Simulation summary

| Crystal | Space group | Case | Theory | Remark | Result |
|---|---|---|---|---|---|
| AlMe3 adsorbed on dried amorphous SiO2, with strained, exposed Si and 1.4 free OH per nm² | - | molecular adsorption, coverage 0.69 nm⁻² | r²SCAN+rVV10 | this method missed its lab check; partly dissociated, with a bond stretched by over 18%; one small patch, and a learned potential made the glass; the surface is metastable, as it has a lower form; at best metastable, as a reacted form is lower in r2SCAN+rVV10 | adsorption energy (against half a free Al2Me6 molecule) -0.97 eV |
| amorphous indium gallium zinc oxide with an atomic ratio of In:Ga:Zn = 4:1:1 | - | O atom (bonded to 2 Ga and 1 Zn; 2.28 Å from the defect) at an O vacancy (charge +2; the missing O was bonded to 3 In and 1 Ga; nearest metals In at 2.2 Å, Ga at 2.2 Å, In at 2.4 Å, In at 2.7 Å and Zn at 3.0 Å) | DFT-r2SCAN | such values missed their lab check; a learned potential made the glass; includes a lasting rearrangement of the glass | quadrupole coupling C_Q of ¹⁷O 4.66 MHz; field-gradient asymmetry η 0.44 |
| Si(110), with one H on each top Si atom | - | etch step (*Si)(*SiH)2Si(OH) + H2O(g) → (*Si)(*SiH)Si(OH)2 + *SiH2 (H2O breaking the Si-Si chain bond), 1.25 nm² cell | transition-state theory on HSE06-D3(BJ)//r²SCAN+rVV10 with a ωB97M-V cluster correction | r2SCAN+rVV10 missed its lab check on barriers | log10 of the rate of crossing the barrier in s⁻¹ (from the gas at 1 Torr, per free site, 25 °C) -31.7; log10 of the rate of crossing the barrier in s⁻¹ (from the gas at 1 Torr, per free site, 250 °C) -17.2; log10 of the rate of crossing the barrier in s⁻¹ (from the gas at 1 Torr, per free site, 600 °C) -9.3; log10 of the rate constant of crossing the barrier in s⁻¹ (from the adsorbed state, 25 °C) -27.0; log10 of the rate constant of crossing the barrier in s⁻¹ (from the adsorbed state, 250 °C) -10.7; log10 of the rate constant of crossing the barrier in s⁻¹ (from the adsorbed state, 600 °C) -2.0 |
| bare CoSi<sub>2</sub>(111) slab whose topmost trilayer is Si–Co–Si | - | Si atom (bonded to 3 C and N) of intact adsorbed SiMe3(NMe2), at a coverage of 0.91/nm² | r²SCAN ΔSCF on r²SCAN+rVV10 geometries | not checked against measurements; the hole is probably overscreened in this small cell | core-level Si 2p3/2 binding-energy shift (relative to Si bonded to N and 3 C in gaseous SiMe3(NMe2), after adding the adsorbate-free surface's work function) 0.64 eV; final-state (screening) part of the Si 2p3/2 shift (relative to Si bonded to N and 3 C in gaseous SiMe3(NMe2), after adding the adsorbate-free surface's work function) -1.62 eV |
| amorphous indium zinc oxide with an atomic In:Zn ratio of 1:1 | - | O atom (bonded to 2 In and 2 Zn at 1.97 to 2.25 Å), quenched, defect-free, sample ID 1 | DFT-r2SCAN | such values missed their lab check; a learned potential made the glass | quadrupole coupling C_Q of ¹⁷O 0.70 MHz; field-gradient asymmetry η 0.10 |
| CH<sub>3</sub>CN* dissociation to CH<sub>3</sub>C* + N* on the NiAl(110) surface exposing both Al and Ni | - | - | optB88-vdW//rev-vdW-DF2 | the same calculation in rev-vdW-DF2 missed its lab check | activation barrier from the adsorbed reactant 1.47 eV; energy of the transition state relative to the gas-phase reactant 0.40 eV |
| monoclinic (P21/c) Hf0.5Zr0.5O2 with La on 6.25% of the cation sites and compensating vacancies on 1.56% of the O sites | - | clamped to the polar phase's (001) plane at +1% biaxial strain, in its own lowest orientation, one quasi-random Hf15Zr15La2O63 cell | r²SCAN+rVV10 | - | effective coordination number of O 3.4; mean bond length of O 2.148 Å |
| gas-phase reaction between GaF<sub>3</sub> and SiF<sub>2</sub> yielding the insertion product Ga(SiF<sub>3</sub>)F<sub>2</sub> | - | - | ωB97M-V//ωB97X-D3(BJ) | - | reaction enthalpy at 298 K -221.1 kJ/mol; Gibbs energy of reaction at 100 °C and 1 bar -161.7 kJ/mol; Gibbs energy of reaction at 200 °C and 1 bar -145.1 kJ/mol; Gibbs energy of reaction at 300 °C and 1 bar -128.6 kJ/mol; Gibbs energy of reaction at 400 °C and 1 bar -112.1 kJ/mol |
| HF adsorbed on Co/Si-terminated CoSi(100) | - | - | detailed balance with unit sticking on r²SCAN+rVV10//rev-vdW-DF2 | the same calculation in rev-vdW-DF2 missed its lab check on binding energies; the slab's lower magnetic state isn't used | log10 of the desorption rate constant in s⁻¹ (200 °C) 10.2; log10 of the desorption rate constant in s⁻¹ (300 °C) 10.8; log10 of the desorption rate constant in s⁻¹ (400 °C) 11.2 |
| aqueous Si–N bond cleavage in SiF<sub>3</sub>-N(SiH<sub>3</sub>)<sub>2</sub> (Si3N4 cluster model) by H2O with the assistance of H<sub>2</sub>SO<sub>4</sub> | - | 1 M pre-complexed etchant, +3 explicit H2O, associative route | ωB97M-V/C-PCM//B3LYP-D4 | this method missed its lab check | Gibbs energy of the third intermediate relative to the separated reactants (adduct, 25 °C) 1.2 kJ/mol; Gibbs energy of the fourth transition state relative to the separated reactants (Si-O breaks and 2 H transfers, 25 °C) 39.4 kJ/mol; Gibbs energy of the fourth intermediate relative to the separated reactants (adduct, 25 °C) 15.7 kJ/mol; Gibbs energy of the fifth transition state relative to the separated reactants (Si-N breaks, 25 °C) 17.9 kJ/mol; Gibbs energy of the product complex relative to the separated reactants (25 °C) -15.4 kJ/mol |
| polar orthorhombic (Pca21) ZrO2 | - | stress-free, single domain, axis 1 the long one and 3 along the polarization as counted from fluorite | r²SCAN+rVV10 | not checked against measurements | elastic constant C11 379 GPa; elastic constant C22 389 GPa; elastic constant C33 375 GPa; elastic constant C23 126 GPa; elastic constant C13 111 GPa; elastic constant C12 148 GPa |
| wurtzite GaN | - | Si–N complex (Si<sub>Ga</sub>–N<sub>i</sub>), net charge 0 e | DFT-r2SCAN | - | Bader charge of N (one atom 0.8 Å from the defect's centre) -1.41 e; Bader charge of N (one atom 2.0 Å from the defect's centre, the lower in value of 2 sorts there) -1.84 e; Bader charge of N (one atom 2.0 Å from the defect's centre, the higher in value of 2 sorts there) -1.12 e; Bader charge of N (mean over 2 atoms 2.2 Å from the defect's centre) -1.85 e; Bader charge of Ga (one atom 2.6 Å from the defect's centre) 1.66 e; Bader charge of Ga (mean over 4 atoms 3.0 Å from the defect's centre) 1.62 e |
| Al(CH<sub>3</sub>)<sub>3</sub>Cl* → Al(CH<sub>3</sub>)<sub>2</sub>Cl* + CH<sub>3</sub>* on Al/Ir-terminated IrAl(110) | - | - | RPBE//rev-vdW-DF2 | - | activation barrier from the adsorbed reactant 0.04 eV |
| gaseous WF2Cl4⁺ | - | doublet, cation of: tetrachlorodifluorotungsten | ωB97X-D3(BJ) | - | largest Cl-W-F angle 92 degrees; F-W-F angle 172 degrees |
| gaseous Hf(SiMe3)Cl3 | - | - | PBE0-D3(BJ) | - | dipole moment 0.83 D; HOMO energy -6.86 eV; computed HOMO-LUMO gap 4.82 eV; zero-point energy 300.5 kJ/mol; standard entropy at 298 K 510 J/(mol K); harmonic wavenumber of the strongest infrared band 860 cm-1 |
| amorphous indium zinc oxide with an atomic In:Zn ratio of 1:3 | - | O atom (neighbours Zn at 1.85 Å (which has 4 O), Zn at 1.86 Å (4 O), In at 2.02 Å (6 O); 3.45 Å from the defect) at an O vacancy (charge +2; the missing O was bonded to 4 Zn; nearest metals Zn at 2.4 Å, Zn at 2.5 Å, Zn at 2.6 Å, Zn at 2.6 Å and Zn at 3.3 Å), 1 eV line broadening, absolute energy scale set by the measured peak of ZnO | r²SCAN with a full core hole | such values missed their lab check; a learned potential made the glass; includes a lasting rearrangement of the glass | onset of the O K-edge absorption (where the cross-section reaches 0.25 Mb) 531.48 eV; centroid of the O K-edge absorption (over 528 to 548 eV) 538.92 eV; peak energy of the O K-edge absorption (1st of 5 peaks) 533.1 eV; peak energy of the O K-edge absorption (2nd of 5 peaks) 534.4 eV; peak energy of the O K-edge absorption (3rd of 5 peaks) 536.3 eV; peak energy of the O K-edge absorption (4th of 5 peaks) 539.4 eV |
| free-standing HfO<sub>2</sub> slab (parent phase: polar orthorhombic Pca21, orientation: (001), cation layers: 6) | - | polar axis c, with 1 × (3 O replaced by 2 N) on each face per 26 Å² cell, faces named by its polarization as cut | PBEsol on r²SCAN+rVV10 geometries | not checked against measurements | energy of the crystal that it was cut from relative to the bulk monoclinic (P21/c) phase 60.0 meV per cation |
| InP(100)-(2×2), ending in P dimers with one H each | - | surface P atom (bonded to H, P and 2 In; 0.4 Å below the surface's top heavy atom; one of 4 alike) | r²SCAN on r²SCAN+rVV10 geometries | - | Bader charge of P (ground state) 0.07 e; Bader charge of P (with the core hole, counting its charge) -0.46 e |
| amorphous InGaZnO<sub>4</sub> generated with a cooling rate of 270 K/ps | - | O atom (bonded to 1 In and 2 Ga; 3.18 Å from the defect) at an O vacancy holding one H (charge +1; as H on metal; the missing O was bonded to 1 In, 1 Ga and 1 Zn; nearest metals Ga at 2.0 Å, In at 2.1 Å, Zn at 2.7 Å, In at 3.1 Å and Ga at 3.4 Å) | DFT-r2SCAN | not checked against measurements; a learned potential made the glass; without the cell's charged background, about 0.2 eV higher per unit of positive charge; with the core hole its sign may differ | initial-state O 1s binding-energy shift (relative to its element's mean in the defect-free film) 0.10 eV; initial-state O 1s binding-energy shift (relative to the same atom without the defect) 0.10 eV |
| ZrSiO4 | I41/amd | H on O's site | DFT-HSE06 | the carriers may be the host's own; a further charge may be stable; this method missed its lab check | highest stable charge 1 e; lowest stable charge -1 e |
| RhCl(PF<sub>3</sub>)* dissociation into RhCl* and PF<sub>3</sub>* on O-precovered Rh(111) (6.0 O/nm²) | - | in-plane cell area 1.01 nm² | r²SCAN+rVV10//rev-vdW-DF2 | the same calculation in rev-vdW-DF2 missed its lab check on clean surfaces' barriers; the barrier may be too high, as the path starts above the reactants' lowest state; the layer rearranges into a higher form than its reference, and a lower one may exist; the barrier may be too low, as DFT didn't follow the whole path; the slab's lower magnetic state isn't used | activation barrier from the adsorbed reactant 0.79 eV; reverse activation barrier from the separately adsorbed products 1.34 eV; energy of the transition state less that on the clean surface, both relative to the gas 1.32 eV |
| the reactant complex of the gas-phase ligand exchange Ni(CH2CHCH2)2 + Zn(C2H5)2 → Ni(CH2CHCH2)(C2H5) + Zn(CH2CHCH2)(C2H5) | - | singlet | r²SCAN-D4//ωB97X-D3(BJ) | not checked against measurements | enthalpy at 298 K relative to the separated reactants -21.0 kJ/mol |
| RuAl | Pm-3m | bound Ar–vacancy pair, with the vacancy on the Ru site,, Ar with 8 Al and 6 Ru neighbors, including vacancy formation, chemical potentials from gaseous Ar and pure Ru | RPBE on rescaled r²SCAN geometries | not checked against measurements | solution energy (without zero-point energy) 7.51 eV; solution energy (with zero-point energy from r2SCAN) 7.54 eV |
| dissociation of RuO(hfac)* into RuO* and hfac* on Ru(0001) | - | hfac: hexafluoroacetylacetonate | harmonic transition-state theory on optB88-vdW//rev-vdW-DF2 | the same calculation in rev-vdW-DF2 missed its lab check on barriers | log10 of the forward rate constant in s⁻¹ (200 °C) 5.5; log10 of the forward rate constant in s⁻¹ (300 °C) 6.8; log10 of the forward rate constant in s⁻¹ (400 °C) 7.7; log10 of the backward rate constant in s⁻¹ (300 °C, per site at unit coverages) 7.2 |